First-principles data

We ran LDA on tetragonal LiCu₂Sc₃ (P4/mmm, No. 123) and found that its density of states within about 0.2 eV of the Fermi level is 0.860 states/eV per atom.
We ran MS1 on trigonal PbVGe (P3₁12, No. 151) and found that its density of states within about 0.2 eV of the Fermi level is 0.349 states/eV per atom, its spin polarisation near the Fermi level is -39.09 % and its largest spin moment on one atom is 1.125 μB.
When tetragonal In₂AuTi₃ (P4/mmm, No. 123) (-3% biaxial strain in the (001) plane) is calculated with rSCAN, the density of states within about 0.2 eV of the Fermi level is 0.911 states/eV per atom.
We ran r²SCAN on MnS (Fm-3m) (remark: not the ground state) and found that its density of states within about 0.2 eV of the Fermi level is 0.135 states/eV per atom, its spin polarisation near the Fermi level is 54.99 %, its shear modulus (Hill average) is 44.41 GPa, its Young's modulus (Hill average) is 111.9 GPa, its elastic constant C11 is 133.6 GPa and its elastic constant C12 is 49.69 GPa. When it is measured, the C11 is 143 GPa (NaCl structure) and the C12 is 74 GPa (NaCl structure).
When tetragonal Ag₄Cu₄Ru (I4/mmm, No. 139) is calculated with r2SCAN+rVV10, the density of states within about 0.2 eV of the Fermi level is 0.436 states/eV per atom, the spin polarisation near the Fermi level is -37.24 % and the largest spin moment on one atom is 1.504 μB.
We ran PBEsol+SOC on tetragonal Al₂Co₂IrFeTi₂ (P4̄m2, No. 115) and found that its density of states within about 0.2 eV of the Fermi level is 0.511 states/eV per atom, its largest spin moment on one atom is 0.444 μB and its largest orbital moment on one atom, in size is 0.009 μB.
We ran PBEsol on orthorhombic Al₂Cr₃B₂ (Cmmm, No. 65) (+2% biaxial strain in the (001) plane, other dimensions held) (remark: not the ground state) and found that its density of states within about 0.2 eV of the Fermi level is 0.665 states/eV per atom, its spin polarisation near the Fermi level is -14.76 %, its largest spin moment on one atom is 2.173 μB, its energy relative to the unstrained cell is 11.48 meV/atom and its mean in-plane stress, positive in tension is 8.531 GPa.
We ran WC on RuNiSi (P4/nmm) and found that its density of states within about 0.2 eV of the Fermi level is 1.100 states/eV per atom, its spin polarisation near the Fermi level is -24.02 % and its largest spin moment on one atom is 0.628 μB.
When tetragonal NiPt₆Fe (P4/mmm, No. 123) (+2% biaxial strain in the (001) plane, other dimensions held) is calculated with r²SCAN, the density of states within about 0.2 eV of the Fermi level is 1.228 states/eV per atom and the largest spin moment on one atom is 3.671 μB.
When orthorhombic U₂O₂Cl₅ (Cmmm, No. 65) is calculated with r²SCAN (remark: doubtful), the density of states within about 0.2 eV of the Fermi level is 0.631 states/eV per atom and the spin polarisation near the Fermi level is 100 %.
We ran r²SCAN on tetragonal AlCuCoRu (P4mm, No. 99) and found that its density of states within about 0.2 eV of the Fermi level is 0.728 states/eV per atom, its mean Fermi velocity is 3.255 10⁵ m/s, its spin polarisation near the Fermi level is -63.54 %, its shear modulus (Hill average) is 81.90 GPa, its Young's modulus (Hill average) is 215.6 GPa and its elastic constant C11 is 238.4 GPa.
When Ta2Re (I4/mmm) (on the lattice of Ta2Cr) is calculated with MS-PBEl, the density of states within about 0.2 eV of the Fermi level is 0.327 states/eV per atom and the mean Fermi velocity is 8.451 10⁵ m/s.
When cubic In₃MgCo (Pm3̄m, No. 221) is calculated with r²SCAN, the density of states within about 0.2 eV of the Fermi level is 0.491 states/eV per atom.
We ran LDA on cubic ScSrO₃ (Pm3̄m, No. 221) and found that its density of states within about 0.2 eV of the Fermi level is 0.928 states/eV per atom.
We ran LDA on Ta2Ni3 (P4/nmm) and found that its density of states within about 0.2 eV of the Fermi level is 0.494 states/eV per atom.
We ran r²SCAN on orthorhombic RuNb₃ (Cmcm, No. 63) (+2% biaxial strain in the (001) plane) and found that its density of states within about 0.2 eV of the Fermi level is 0.573 states/eV per atom, its energy relative to the unstrained cell is 11.62 meV/atom and its mean in-plane stress, positive in tension is 5.607 GPa.
When tetragonal VHf₂Ge₂ (P4/mbm, No. 127) is calculated with r²SCAN, the density of states within about 0.2 eV of the Fermi level is 0.477 states/eV per atom, the shear modulus (Hill average) is 96.95 GPa, the Young's modulus (Hill average) is 241.1 GPa, the elastic constant C11 is 260.2 GPa, the elastic constant C12 is 114.4 GPa and the elastic constant C13 is 102.7 GPa.
When monoclinic Au₃Cu₃Co₂ (P2/m, No. 10) is calculated with r²SCAN, the density of states within about 0.2 eV of the Fermi level is 0.481 states/eV per atom, the spin polarisation near the Fermi level is -44.28 % and the largest spin moment on one atom is 2.050 μB.
We ran r²SCAN on orthorhombic Zn₂CoCa₂ (Immm, No. 71) (remark: doubtful: a missing or small moment may come from starting with too little spin, or none) and found that its density of states within about 0.2 eV of the Fermi level is 0.654 states/eV per atom.
We ran WC on hexagonal AlFe₆Si (P6̄m2, No. 187) and found that its density of states within about 0.2 eV of the Fermi level is 0.800 states/eV per atom, its spin polarisation near the Fermi level is -18.87 % and its largest spin moment on one atom is 2.088 μB.
When InAlB2P4 (P3m1) (-4.5% biaxial strain in the (0001) plane) is calculated with vdW-DF-C09, the density of states within about 0.2 eV of the Fermi level is 0.255 states/eV per atom.
We ran PBEsol on rhombohedral GaIn₄Sb₅ (R3̄m, No. 166) (at 1 GPa) and found that its density of states within about 0.2 eV of the Fermi level is 0.561 states/eV per atom.
We ran r²SCAN on VPt7 (Fm-3m) (at 4 GPa) and found that its density of states within about 0.2 eV of the Fermi level is 1.268 states/eV per atom, its spin polarisation near the Fermi level is 28.82 % and its largest spin moment on one atom is 1.943 μB.
When Fe2Si (P-3m1) is calculated with LDA, the density of states within about 0.2 eV of the Fermi level is 0.641 states/eV per atom, the spin polarisation near the Fermi level is 38.71 %, the largest spin moment on one atom is 2.378 μB, the magnetocrystalline anisotropy (positive for an easy axis) is -0.048 meV/atom, the magnetocrystalline anisotropy per volume (positive for an easy axis) is -0.754 MJ/m³ and the orbital moment of the most magnetic element is 0.012 μB.
We ran TPSS on Ti3RuRh2 (P4/mmm) and found that its density of states within about 0.2 eV of the Fermi level is 1.033 states/eV per atom.
When tetragonal CoFe₃Mn (I4mm, No. 107) is calculated with vdW-DF-C09, the density of states within about 0.2 eV of the Fermi level is 0.871 states/eV per atom, the spin polarisation near the Fermi level is 27.66 % and the largest spin moment on one atom is 2.550 μB.
We ran HSE06 on HfIr3 (Pm-3m) (at 2 GPa) and found that its density of states within about 0.2 eV of the Fermi level is 0.478 states/eV per atom, its mean Fermi velocity is 6.207 10⁵ m/s, its shear modulus (Hill average) is 196.8 GPa, its Young's modulus (Hill average) is 489.5 GPa, its elastic constant C11 is 505.1 GPa and its elastic constant C12 is 224.1 GPa.
We ran WC on tetragonal ZnIr₂Hf₂ (P4/mbm, No. 127) and found that its density of states within about 0.2 eV of the Fermi level is 0.695 states/eV per atom.
When PbGeSi (P-3m1) (-2.4% biaxial strain in the (0001) plane) is calculated with r²SCAN, the density of states within about 0.2 eV of the Fermi level is 0.332 states/eV per atom and the mean in-plane stress, positive in tension is -0.320 GPa.
We ran HSE12s+SOC on tetragonal IrTi (-0.8% uniaxial strain along [001]) and found that its density of states within about 0.2 eV of the Fermi level is 0.605 states/eV per atom, its mean Fermi velocity is 5.399 10⁵ m/s and its uniaxial stress, positive in tension is -2.550 GPa.
We ran r2SCAN+rVV10 on L12 PtFe₃ (Pm3̄m, No. 221) (+4.5% uniaxial strain along [110]) (remark: doubtful: the cells may differ in a second way, such as a distortion that only some of them made, so their differences needn't come from the stated change) and found that its density of states within about 0.2 eV of the Fermi level is 0.599 states/eV per atom.
We ran r2SCAN+D3(BJ) on monoclinic TiZr₂Te₆ (C2/m, No. 12) and found that its density of states within about 0.2 eV of the Fermi level is 0.299 states/eV per atom.